Crystal; Space group; Case; Theory; Remark; Result
gas-phase ion-pair formation e⁻ + Hf(NMe2)(OEt) → Hf(OEt)⁺ + NMe2⁻ + e⁻; -; -; ωB97M-V//ωB97X-D3(BJ); not checked against measurements; thermochemical threshold energy at 0 K 9.37 eV
titanium boride (TiB2); P6/mmm; Ag dopant on a Ti site (AgTi), chemical potentials bounded by the elemental phases or spontaneous vacancy formation, competing compounds not considered; PBEsol on r2SCAN geometries; "not checked against measurements; may not be converged with the cell's size"; "solution energy (Ti-rich, Ag from bulk Ag) 6.82 eV; solution energy (B-rich, Ag from bulk Ag) 3.43 eV"
wurtzite GaN; -; Be dopant on a Ga site (BeGa), spin state with total moment 1 μB for defect charge 0 and 0 μB for defect charge -1; DFT (r2SCAN); "one charge would lose its carrier to a band; this level is far from its measurements; from an extrapolated curve; such barriers missed their lab check, and real ones can be far lower"; classical capture barrier from the configuration-coordinate curves (hole capture at charge -1) 0.17 eV
methylated amorphous SiO2 (a model of SiOCH), with 2.8 Si-CH3 and 1.4 OH per nm²; -; inhibitor layer of acetic acid (bound by AcOH + OH* → C2H3O2* + H2O), 1.45 nm² cell; HSE06-D3(BJ)//r2SCAN+rVV10; "r2SCAN+rVV10 missed its lab check on layers' densities and losses; another form might fill its gaps; one patch of a glass that a learned potential made; the slab may have a lower form"; saturation coverage (until sites run out or further molecules gain over 0.6 eV less than the first) 0.7 molecules per nm²
gaseous IrCp(CO)(NMe3); -; -; PBE0-D3(BJ); -; "dipole moment 4.62 D; HOMO energy -4.58 eV; computed HOMO-LUMO gap 4.20 eV; zero-point energy 569.1 kJ/mol; standard entropy at 298 K 475 J/(mol K); harmonic wavenumber of the strongest infrared band 2010 cm-1"
aniline adsorbed on β-Si3N4(0001) with 6.0 NH2 and 6.0 NH per nm²; -; molecular adsorption, coverage 0.67 nm⁻²; RPA+rSE@PBEsol//r2SCAN+rVV10; not checked against measurements; adsorption energy (negative if bound) -0.60 eV
the reaction Ta(N(CH3)2)4(NH2)* → Ta(HN(CH3)2)(N(CH3)2)3(NH)* on N-terminated ε-TaN(10-11); -; -; RPBE//rev-vdW-DF2; this method puts whole depositions too far uphill; reaction energy (each species adsorbed separately) -0.60 eV
Ta-substituted ZnO (P63mc, Zn-site dopant fraction 2.08%, dopant density 8.8×10²⁰ cm⁻³); -; periodic impurity array (q = 0), undoped r2SCAN latt. params., site sym. 3m, w/o SOC; TASK on r2SCAN geometries; not checked against measurements; dopant scattering potential for electrons (rms matrix element times cell volume, between states 0.60 Å⁻¹ apart and 1.05 eV from the band edge) 210 eV Å³
bare monoclinic WO3(001); -; ordered monolayer of the sulfonic acid C18H38O3S (R-SO3H → RSO3* + H*, R = octadecyl, H* on a surface anion), 1.84 molecules per nm², 1 per cell; r2SCAN+rVV10 on rev-vdW-DF2 geometries; "not checked against measurements; protons moved, so the layer isn't quite the equation's product"; reaction energy per molecule (from the uncoated surface and the gas, negative if favourable) -2.72 eV
free-standing (110) slab of polar orthorhombic (Pca21) Hf0.5Zr0.5O2 with 7 cation layers; -; [001] polar axis, Hf and Zr on alternating atomic planes, pristine surfaces; one-shot HSE06 on r2SCAN+rVV10 orbitals and geometries; "not checked against measurements; the k-mesh can miss a band edge"; "ionisation energy (face with the higher vacuum level) 6.30 eV; ionisation energy (face with the lower vacuum level) 6.16 eV; electron affinity (face with the higher vacuum level) 1.51 eV; electron affinity (face with the lower vacuum level) 1.37 eV; computed band gap (counting any surface states) 4.8 eV"
charge-compensated Al/Sc co-doped polar orthorhombic Hf0.5Zr0.5O2 (Pca2_1) with Al on 6.25% and Sc on 6.25% of cation sites and vacancies on 3.12% of O sites; -; unstressed, one Hf14Zr14Al2Sc2O62 SQS, uniform polarization inversion, polar → tetragonal → reversed polar; DFT (PBEsol); "not checked against measurements; a more distorted form of the stress-free polar phase is lower"; "energy of the reversed state relative to the start, with the dopants left in place 41.4 meV per formula unit; spontaneous polarization (half the charge switched along c) 44.5 μC/cm²"
O + Hg system (two neutral atoms in free space); -; lowest potential curve found, separated-atom asymptote set to zero; scalar-relativistic LDA; not checked against measurements; "interaction energy (1.8 Å apart) -1.474 eV; interaction energy (2 Å apart) -1.295 eV"
CsCl-type RuSi(110) / Ta-terminated rock-salt TaN(111) (7 atomic planes) / CsCl-type RuSi(110) junction; -; lowest layer named first, shared in-plane supercell holding 8:11:8 surface cells, peak strain 3.6%, angle between close-packed rows across the lower interface 8°, across the upper 8°; DFT (PBEsol); "the same calculation in r2SCAN missed its lab check; an idealized interface"; work of adhesion (between the TaN and the upper RuSi) 4.42 J/m²
amorphous 2:3:1 indium-gallium-zinc oxide; -; "Ga atom (with a share of the trapped electrons; neighbours O at 1.92, 1.92, 1.96 and 2.02 Å; nearest metal Ga at 2.65 Å; 2.22 Å from the defect) at an O vacancy holding one H (charge -1; as H on metal; the missing O was bonded to 1 In and 2 Ga; nearest metals Ga at 2.0 Å, In at 2.1 Å, Ga at 2.2 Å, Ga at 2.6 Å and Ga at 3.4 Å)"; DFT (r2SCAN); "a learned potential made the glass; it may ionize in a larger cell; metals trap two of the electrons, and in HSE06 such forms are almost never as stable as charge +1"; gain of s electrons in the atom's sphere (relative to the same atom without the defect) 0.06
amorphous In-Zn oxide (In:Zn = 1:1); -; "Zn atom (bonded to 4 O; 4.00 Å from the defect) at an O vacancy holding one H (charge -1; as H on metal; the missing O was bonded to 4 In; nearest metals In at 1.9 Å, In at 2.1 Å, In at 2.3 Å, In at 2.6 Å and Zn at 3.1 Å)"; HSE06 on r2SCAN geometries; "such values missed their lab check; a learned potential made the glass; it may ionize in a larger cell; metals trap two of the electrons, and in HSE06 such forms are almost never as stable as charge +1"; quadrupole coupling C_Q of ⁶⁷Zn 25.7 MHz
InGaZnO4:Ge (R3m, 11.1% substitution on the In site, [Ge] = 1.4×10²¹ cm⁻³); -; Ga and Zn ordered into separate layers, periodic impurities in the neutral charge state, lattice vectors from r2SCAN before doping, SOC off; TASK on r2SCAN geometries; the same calculation in HSE06 missed its lab check; computed change in the band gap on doping (between the host-like band edges) -0.228 eV
gas-phase reaction [Mg(CF3)2]2 → 2 Mg(CF3)2; -; -; a collision-limit estimate on ωB97M(2)//PBE0-D3(BJ); "not checked against measurements; a species has a lower, rearranged form"; "log10 of an upper bound on the high-pressure rate constant in s⁻¹ (200 °C) -2.0; log10 of an upper bound on the high-pressure rate constant in s⁻¹ (300 °C) 1.6; log10 of an upper bound on the high-pressure rate constant in s⁻¹ (400 °C) 4.1"
clean Ru(0001); -; "reaction HfCp(NMe2)3 → Hf(C5H5)(NMe2)2* + NMe2* (HfCp(NMe2)3 = (cyclopentadienyl)tris(dimethylamido)hafnium) at a full inhibitor layer of butanal (bound by butanal → C4H7O* + ½ H2; 3.8 per nm²), surface cell area 1.57 nm²"; r2SCAN+rVV10; an unconfirmed saddle; "Bader charge of the reacting Ru atom at the transition state 0.23 e; Bader charge of the reacting Hf atom at the transition state 2.25 e; Bader charge of the reacting N atom at the transition state -1.06 e"
N* on clean rutile TiO2(110); -; at an adsorbate coverage of 0.87 per square nanometre; r2SCAN+rVV10; at best metastable, as a reacted form is lower in r2SCAN+rVV10; "deformation energy of the surface 1.08 eV; interaction energy of the deformed adsorbate and surface -2.28 eV; nonlocal dispersion term of the adsorption energy -0.14 eV; zero-point energy change on adsorption 0.09 eV; highest harmonic wavenumber of the adsorbate 967 cm-1"
SiBr4 on Si-terminated TaSi2(10-12); -; -; detailed balance with unit sticking on r2SCAN+rVV10//rev-vdW-DF2; the same calculation in rev-vdW-DF2 missed its lab check on binding energies; "log10 of the desorption rate constant in s⁻¹ (200 °C) 11.6; log10 of the desorption rate constant in s⁻¹ (300 °C) 12.4; log10 of the desorption rate constant in s⁻¹ (400 °C) 12.9"
hydrogen-free a-SiOC containing 9 at.% carbon (Si42C10O64 cell); -; reaction Si-C + HF → Si-F + H-C of one molecule with one Si-C bond, at a 1.89 Å scissile bond chosen as representative, where the attacked silicon has 2 O and 2 C ligands and the leaving carbon binds 4 Si, its other bonds at 82°, 112° and 120° to this one; PBE0-D3(BJ) on r2SCAN+rVV10 geometries; "not checked against measurements; the glass is a bond-switching model"; energy of the molecule beside the bond before it reacts (relative to the free gas and the empty glass) -0.27 eV
amorphous InGaZnO4 generated with a cooling rate of 3 K/ps; -; Ga atom (bonded to 5 O at 1.92 to 2.01 Å), defect-free quenched configuration #2; LAK on r2SCAN geometries; "such values missed their lab check; a learned potential made the glass"; quadrupole coupling C_Q of ⁷¹Ga 29.5 MHz
intermetallic OsAl; Pm-3m; -; r2SCAN + defect scattering theory; "not checked against measurements; spin-orbit coupling would change it; it's magnetic in only some functionals"; residual resistivity per at.% of excess Os (dilute limit, with Os on Al's site as the compensating defect) 5.78 μΩ cm
fcc Rh Σ3(111)[1-10] symmetrical tilt grain boundary with Cu solute; -; most stable solute configuration, Γ = 1/0.75 atoms/nm²; DFT (r2SCAN); -; "shortest Cu-Rh distance from the solute 2.68 Å; Bader charge of the Cu solute 0.23 e; Voronoi volume of the Cu solute 13.6 Å³"
tellurantimony (Sb2Te3); -; I dopant on a Te site (ITe), Wyckoff 6c, CN = 3 (Sb), d_avg = 3.00 Å; hybrid DFT (HSE06); -; "distance from the I atom to its nearest neighbour, Sb (charge +1) 3.23 Å; displacement of the I atom from the lattice site (charge +1) 0.05 Å"
the gas-phase dissociative ionization e⁻ + BCl(NMe3) → B(NMe3) + Cl⁺ + 2 e⁻; -; -; CCSD(T)//ωB97X-D3(BJ); not checked against measurements; thermochemical threshold energy at 0 K 17.74 eV
Ga + Ba system (two neutral atoms in free space); -; lowest potential curve found, separated-atom asymptote set to zero; scalar-relativistic r2SCAN; not checked against measurements; "interaction energy (0.7 Å apart) 809.2 eV; interaction energy (0.8 Å apart) 487.1 eV; interaction energy (0.9 Å apart) 298.1 eV; interaction energy (1 Å apart) 189.3 eV; interaction energy (1.1 Å apart) 124.8 eV; interaction energy (1.2 Å apart) 84.38 eV"
TiRh3; Pm-3m; r2SCAN structure; r2SCAN + Boltzmann transport with a constant relaxation time; this method missed its lab check on Hall coefficients for a constant mean free path; ordinary weak-field Hall coefficient at 295 K (negative if electron-like) 2.04 ×10⁻¹⁰ m³/C
Al/Co-terminated CoAl(110) with one Co atom 4.1 Å below the surface replaced by Hf; -; -; r2SCAN+rVV10 on rescaled rev-vdW-DF2 geometries; "the same calculation in rev-vdW-DF2 missed its lab check on pure metals; the slab may have a lower magnetic state"; substitution energy (Hf taken from solid Hf, Co returned to ferromagnetic solid Co) 2.92 eV
amorphous In-Ga-Zn oxide (In:Ga:Zn = 2:1:3); -; O atom (bonded to 2 In, 1 Ga and 1 Zn at 1.91 to 2.27 Å), defect-free, quenched sample 2; r2SCAN with semicore states; "such values missed their lab check; a learned potential made the glass"; quadrupole coupling C_Q of ¹⁷O 2.49 MHz
gaseous GeFBr3; -; name: tribromofluorogermane; binary-encounter-Bethe (BEB) theory on Hartree-Fock orbitals with an ωB97M-V threshold; not checked against measurements; "peak total electron-impact ionization cross section 14.1 Å²; electron energy at the peak of the ionization cross section 70 eV"
the gas-phase reaction WO2Br2 → WOBr2 + O; -; -; CCSD(T)//PBE0-D3(BJ); "not checked against measurements; a ground state's spin is unsure"; reaction enthalpy at 298 K 678.8 kJ/mol